At the HISS level, a Si vacancy with added 2 H near the interface of nitrided SiO2 on 4H-SiC(11-20) (depth 2.2 Å in 4H-SiC, interface 1) (remark: one site in one model; shallow levels aren't counted; the defect moves or rebonds away from this site; includes a wider rearrangement of the stack; a broken-symmetry spin state) shows a stable charge with the Fermi level at the VBM of 4H-SiC of 2 e and a stable charge with the Fermi level at the CBM of 4H-SiC of -2 e. According to DD-RSH-CAM, a substitutional Cd impurity at the Zr site in hafnium zirconium oxide HfZrO4 (space group P-1) (ordered alloy) (remark: this charge state isn't settled) has a distance from the Cd atom to its nearest neighbour, O (charge +2) of 2.13 Å and a displacement of the Cd atom from the lattice site (charge +2) of 0.29 Å. According to rev-vdW-DF2, the band of the Ga-O stretch of O bonded to Ga and Mo (mixed with the Mo-O stretch of O bonded to Ga and Mo; one mode per cell) at the reacting site after the step O-MoO2Cl* + H2O → O-MoO2(OH)* + HCl (earlier: MoO2Cl2 binds at O-H and loses Cl as HCl) on OH-terminated amorphous InGaZnO4 (6.9 OH nm⁻²) (1.2 nm² per periodic cell) (remark: one small patch, and a learned potential made the glass; the product may have lower forms) has a mean length of the stretching bonds of 1.856 Å. At the DD-r²SCAN level, a pair made of a substitutional Ga impurity at the Mg site and a substitutional Sc impurity at the Mg site in cubic magnesium oxide MgO (space group Fm-3m) (global-minimum configuration found for each charge state) (remark: the pair may not be bound; not checked against measurements) shows a relaxation volume (charge +2, Fermi level at the valence band top) of 5.4 Å³, a relaxation volume (charge +2, Fermi level at the conduction band bottom) of 26.1 Å³, a slope of the formation energy with tensile biaxial strain in the (001) plane (charge +2, Fermi level at the valence band top, minimum over orientations) of -90 meV/%, a slope of the formation energy with tensile biaxial strain in the (001) plane (charge +2, Fermi level at the valence band top, maximum over orientations) of -83 meV/%, a slope of the formation energy with tensile strain under uniaxial stress along [110] (charge +2, Fermi level at the valence band top, minimum over orientations) of -44 meV/% and a slope of the formation energy with tensile strain under uniaxial stress along [110] (charge +2, Fermi level at the valence band top, maximum over orientations) of -39 meV/%. According to r²SCAN-D4/SMD//B3LYP-D4 with no outer waters, the aqueous equilibrium [Co(H2O)6]³⁺ + C3H4N2 ⇌ [Co(C3H4N2)(H2O)5]³⁺ + H2O (ligand, in any protonation state: imidazole) (remark: the same calculation in ωB97M-V/SMD missed its lab check; the method's mean absolute error on like measurements is 10.1 log units; a species may have a lower form) has a log10 of the binding constant at 25 °C of 10.5. According to r²SCAN ΔSCF on r²SCAN+rVV10 geometries, a Si atom (bonded to O and 3 C) of intact adsorbed SiMe3(OMe) on bare C54-TiSi2(001) (coverage 0.64 per nm²) (remark: its lab check passed, but had no case like this; the thin slab distorts; the surface is metastable, as it has a lower form; at best metastable, as a reacted form is lower; a bond of the surface opens; the hole is probably overscreened in this small cell) has a core-level Si 2p3/2 binding energy (from the Fermi level, calibrated to one measured line) of 102.32 eV, a core-level Si 2p3/2 binding-energy shift (relative to the substrate's own line) of 3.35 eV and a final-state (screening) part of the Si 2p3/2 shift (relative to the substrate's own line) of 2.09 eV. According to r2SCAN, an O atom (bonded to 1 Ga and 3 Zn; 3.49 Å from the defect) at interstitial H (charge +1; as a hydroxyl; nearest metals Zn at 2.4 Å, Zn at 2.5 Å, Zn at 2.6 Å, Zn at 3.2 Å and Zn at 3.2 Å) in amorphous ternary oxide containing gallium and zinc in a mole ratio of 1 to 2 (remark: not checked against measurements; a learned potential made the glass; without the cell's charged background, about 0.2 eV higher per unit of positive charge; with the core hole its sign may differ) has an initial-state O 1s binding-energy shift (relative to its element's mean in the defect-free film) of 0.85 eV and an initial-state O 1s binding-energy shift (relative to the same atom without the defect) of 0.41 eV. At the r²SCAN-D4//ωB97X-D3(BJ) level, the reactant complex of the gas-phase reaction Ru(C2H5)Cp(CO)2 + HOSiH2OSiH2OH → Ru(OSiH2OSiH2OH)Cp(CO)2 + C2H6 (singlet; path: proton relay through the neighboring OH; second reactant: a molecular model of a pair of neighbouring silanols; surface modeled: silica) (remark: not checked against measurements) shows an enthalpy at 298 K relative to the separated reactants of -29.0 kJ/mol. At the rev-vdW-DF2//r²SCAN+rVV10 level, the removal of one surface atom as NH3(g) on GaN(0001) surface precovered with 3/4 ML OH and 1/4 ML H2O atop Ga, with 1.0 HF per nm² then adsorbed (1.05 nm² slab cell) (remark: not checked against measurements; a rebuilt layer, which a real surface needn't reach; an upper bound; the polar slab has an unscreened field; the starting surface has a lower form) shows a removal energy (at the easiest site found, with any ligands taken from the surface) of 1.12 eV. At the r²SCAN+rVV10 level, Pca2₁ Hf0.5Zr0.5O2 with 3.12% Zn on cation sites, compensated by vacancies on 1.56% of O sites ((111) thin film, in-plane biaxial strain +2%, one Zr16Hf15ZnO63 quasirandom supercell, homogeneous ferroelectric switching along the Pbcm path in which O²⁻ penetrates the cation planes) shows a mean travel of the anions relative to the cations of 0.760 Å and an effective charge of an anion over its travel of -2.01 e. According to r²SCAN + one-dimensional multiphonon theory with HSE06 coupling, a N interstitial defect in cubic In2O3 (μ_tot(q = +1) = 2 μB, μ_tot(q = 0) = 1 μB) (remark: the host also self-traps holes; such values missed their lab check badly, and real capture can be far faster) has a direct multiphonon capture cross-section at 300 K (hole capture at charge 0) of 2e-17 cm². According to r²SCAN on HSE06 geometries, Ge on C's site next to a vacancy of C in C (space group Fd-3m) (charge -1, spin 1/2, about C2h symmetry, nucleus: C with 4 C at 1.52 to 1.55 Å, 2.44 Å from the atom with the most spin, mean of 4 alike) (remark: in a test radical the isotropic part was over 25% off the all-electron value) has an isotropic ¹³C hyperfine coupling a of 10.1 MHz and an axial ¹³C hyperfine coupling b (A∥ = a + 2b) of 2.10 MHz. According to TASK on r²SCAN geometries, Sn-substituted InSb (F-43m, 6.25% Sn occupancy on the In site, 9.0×10²⁰ cm⁻³) (periodic dopant array, charge state q = 0, cell fixed to the undoped r2SCAN+rVV10 lattice, no SOC) (remark: not checked against measurements) has a Fermi level above the conduction band edge (undoped host with as many electrons in rigid bands) of 1.122 eV and a density of states at the Fermi level (undoped host with as many electrons in rigid bands) of 4.5e+21 per eV per cm³. At the rev-vdW-DF2 with spin-orbit coupling level, monolayer CdCl2 on monolayer GaSe in antiparallel AbbA BaC stacking (bottom-up stacking notation, uppercase anions, strained into a commensurate 1×1 cell) (remark: not checked against measurements) shows a valence band maximum relative to the vacuum above (at 0.25 of the way from Γ to K) of -5.922 eV, a share of the valence band maximum on layer 1 from the bottom of 96 %, a share of the valence band maximum on layer 2 from the bottom of 4 %, a conduction band minimum relative to the vacuum above (at Γ) of -4.372 eV, a share of the conduction band minimum on layer 1 from the bottom of 53 % and a share of the conduction band minimum on layer 2 from the bottom of 47 %. According to optB88-vdW on rev-vdW-DF2 geometries, an ordered monolayer of the thiol C11H24S (R-SH → RS* + ½ H2, R = undecyl) on bare Al(111) (4.15 molecules per nm², 2 per cell) (remark: not checked against measurements; noisy by about 0.05 eV) has a work function of the uncoated surface of 4.21 eV. At the r²SCAN with HSE06 band edges level, a substitutional vanadium impurity at the C site in orthorhombic Si2CN4 (space group Aea2) (remark: less sure for a partly filled d or f shell; the host's gap may be too narrow; this method missed its lab check) shows a transition level above valence band (+1/0) of 2.48 eV, a transition level below conduction band (+1/0) of 3.29 eV, a transition level above valence band (0/-1) of 3.78 eV, a transition level below conduction band (0/-1) of 1.99 eV, a transition level above valence band (-1/-2) of 4.05 eV and a transition level below conduction band (-1/-2) of 1.72 eV. At the r²SCAN ΔSCF on r²SCAN+rVV10 geometries level, a C atom (bonded to O and Co, and to O of the surface) of intact adsorbed CoCp(CO)2 on clean m-ZrO2(-111) (at a coverage of 0.75/nm²) (remark: not checked against measurements; less sure, as electrons probably drifted into a level that the hole pulls down) shows a core-level C 1s binding-energy shift (relative to C bonded to O and Co in gaseous CoCp(CO)2) of -0.90 eV and a final-state (screening) part of the C 1s shift (relative to C bonded to O and Co in gaseous CoCp(CO)2) of -1.67 eV. According to RPBE//r²SCAN+rVV10, the reaction Mn* + 2 Cl* + PF3(g) → Mn vacancy + MnCl2(PF3)(g) at a top Mn atom (originally bonded to 5 Cl) on MnCl2(10-14) (1.58 nm² cell) (remark: not checked against measurements) has an overall reaction energy per atom removed of 1.02 eV. At the r²SCAN+rVV10 level, the band of the bend of OH bonded to two La (mixed with the bend of OH bonded to three La; the 2nd highest in wavenumber of 3 such; one mode per cell) at the reacting site before the step O-H* + HfCl4 → O-HfCl3* + HCl on hydroxylated (0001) surface of hexagonal La2O3 with 10.0 OH groups per square nanometer (1.2 nm² per periodic cell) (remark: one of several forms of this termination) shows a share of the named motion in the band of 70 %. According to HSE06 ΔSCF on r²SCAN geometries, an O atom (neighbours Zn at 2.02 Å (which has 4 O), In at 2.15 Å (6 O), Zn at 2.16 Å (4 O), In at 2.26 Å (6 O); 3.03 Å from the defect) at interstitial H (charge -1; as H on metal; nearest metals Zn at 1.6 Å, Zn at 2.2 Å, Zn at 2.7 Å, In at 2.8 Å and Zn at 3.0 Å) in amorphous ternary oxide containing indium and zinc in a mole ratio of 2 to 1 (remark: not checked against measurements; a learned potential made the glass; usually not the lowest form at this charge; includes a lasting rearrangement of the glass; without the cell's charged background, about 0.2 eV higher per unit of positive charge) has a core-level O 1s binding-energy shift (relative to its element's mean in the defect-free film) of -0.27 eV. According to optB88-vdW//rev-vdW-DF2, HCHO(a) → CH2(a) + O(a) on the Mo(110) surface with a preadsorbed oxygen density of 10.7 atoms/nm² (slab cell with a surface area of 1.12 nm²) (remark: the same calculation in rev-vdW-DF2 missed its lab check on clean surfaces' barriers; the layer has a lower arrangement that the search missed) has an activation barrier from the adsorbed reactant of 0.85 eV and an energy of the transition state less that on the clean surface, both relative to the gas of 0.86 eV. At the r2SCAN level, an O atom (bonded to 2 In and 1 Ga at 1.86 to 2.17 Å) in amorphous In-Ga oxide (In:Ga = 2:1) (defect-free, quenched sample 6) (remark: such values missed their lab check; a learned potential made the glass) shows a quadrupole coupling C_Q of ¹⁷O of 4.58 MHz and a field-gradient asymmetry η of 0.53. According to r2SCAN, an O atom (bonded to 2 Ga and 1 Zn; 3.28 Å from the defect) at interstitial H (charge -1; as a hydroxyl; nearest metals Ga at 2.4 Å, Ga at 2.6 Å, Ga at 2.9 Å, Zn at 3.0 Å and Ga at 3.1 Å) in amorphous ternary oxide containing gallium and zinc in a mole ratio of 2 to 1 (remark: not checked against measurements; a learned potential made the glass; metals trap two of the electrons; without the cell's charged background, about 0.2 eV higher per unit of positive charge; with the core hole its sign may differ) has an initial-state O 1s binding-energy shift (relative to its element's mean in the defect-free film) of 0.33 eV and an initial-state O 1s binding-energy shift (relative to the same atom without the defect) of 0.06 eV. According to rev-vdW-DF2, inward diffusion of boron at the Si-terminated (10-11) face of hexagonal MoSi2 (1.4 B nm⁻², initial state: lowest-energy site ≤ 2.15 Å deep, final state: lowest-energy site 2.15–4.3 Å deep) (remark: not checked against measurements; the saddle leads to a state with a displaced host atom; not the effective barrier, as the route passes a lower minimum that would trap the atom) has an energy of the saddle point relative to the starting site (without zero-point energy) of 1.22 eV.